* vanadium aluminum carbide MAX phase, -3% uniaxial strain along [11-20], other dimensions held: DFT (r2SCAN) average nearest-neighbor distance ⟨d_NN⟩ 2.167 Å, d_min(C–first shell) 1.989 Å, longest C–X distance (X = first-shell neighbor) 2.009 Å
* trigonal Pb4HgZnTe6 in No. 156: B3LYP (remark: without LO-TO splitting) highest Γ-point phonon frequency 141 1/cm
* cubic LiAl2 in No. 225: DFT (LDA) DOS within ~0.2 eV of E_F 0.361 states/eV per atom, mean magnitude of the group velocity on the Fermi surface 11.07 10⁵ m/s
* triclinic HHgCl3 in No. 2: SCAN+rVV10 m_e* 0.57 m₀
* TiTaNb2Ge2 in P4mm: DFT (LDA) V/N 16 A^3/atom
* tetragonal ZnHfN2 in No. 122: HSE06+BSE refractive index at λ = 589 nm from the Bethe–Salpeter equation 2.645
* CsBaSb in P4/nmm: DFT (r2SCAN) density 4.066 g cm⁻³, average nearest-neighbor distance ⟨d_NN⟩ 3.595 Å, a-axis length 5.981 Å, unit-cell edge length c 8.951 Å, average Ba-site bond length (4 nearest neighbors) 3.490 Å
* orthorhombic GdLuCo2Si2 in No. 74: MACE-MPA-0 (machine-learned potential) arithmetic mean of the Voigt and Reuss shear moduli 56.24 GPa, isotropic Young's modulus in the Voigt–Reuss–Hill (VRH) scheme 144.1 GPa, highest Γ-point phonon frequency of the simulation cell 330.4 1/cm, Poisson's ratio (Hill) 0.281, aggregate compressional wave velocity V_P 4.775 km s⁻¹, polycrystalline shear wave velocity 2.637 km s⁻¹
* hexagonal Pd6GeSi2 in No. 189: HISS DOS within ~0.2 eV of E_F 0.147 states/eV per atom
* Cd2OS in Pnma: DFT (r2SCAN) frequency of the lowest Γ-point optical mode (negative values denote imaginary frequencies) 31.07 1/cm, mean κ_lat (T = 300 K) 1.862 W/(m K), isotropic average of the lattice thermal conductivity tensor at 300 K in the absence of isotopic disorder 1.873 W/(m K)
* AlB2-type titanium diboride in No. 191: DFT (LDA) formation energy from the elements -1.1 eV/atom [experimental value: formation enthalpy = -324.1 kJ/mol (hexagonal)]
* Ti2MnFeRu4 in I4/mmm: DFT-PBEsol formation energy from the elements -0.3 eV/atom
* trigonal WVS2Se2 in No. 156: mBEEF net spin moment 0.2 μ_B/atom
* tetragonal BaGa3Al4 in No. 123: N12 DOS within ~0.2 eV of E_F 0.214 states/eV per atom
* hexagonal scandium monotelluride (ScTe) in No. 194, at 1.5 GPa: hybrid DFT (HSE06) (remark: without LO-TO splitting) highest Γ-point phonon frequency 234 1/cm
* orthorhombic Cs2P2SO5 in No. 44, -1% biaxial strain in the (001) plane: HSE06+BSE electron–hole binding energy of the lowest direct excitonic state 2.439 eV, refractive index at λ = 589 nm from the Bethe–Salpeter equation 1.694
* cubic HfRh2Zn in No. 225: DFT (r2SCAN) (remark: without LO-TO splitting) highest Γ-point phonon frequency 189 1/cm
* InBiTa2O8 in P-1, +1.6% biaxial strain in the (001) plane, other dimensions held: DFT (r2SCAN) frequency of the lowest Γ-point optical mode (negative values denote imaginary frequencies) 45.56 1/cm
* monoclinic MgCu2SiSeTe3 in No. 8, +1.5% biaxial strain in the (001) plane: hybrid DFT (HSE06) V/N 27 A^3/atom
* trigonal HfZr2O6 in No. 162: AM05+U theoretical minimum direct band gap 3.630 eV
* monoclinic InMoO4F in No. 12: hybrid DFT (HSE06) theoretical energy gap 5.5 eV
* Zn2HfO4 in C2/m: DFT (r2SCAN) (remark: without LO-TO splitting) highest Γ-point phonon frequency 737 1/cm
* tetragonal In2S2Se in No. 109: M05-2X theoretical energy gap 5.1 eV
* monoclinic ZnGaSnBi3 in No. 5: v2-sregTM DOS within ~0.4 eV of E_F 0.172 states/eV per atom